Rb2ZrCl2I4 (C2/m) by r2SCAN+SOC -> volume 38.8 Å³ per atom
KLi2Sb (R-3m) by PBEsol -> volume 27.2 Å³ per atom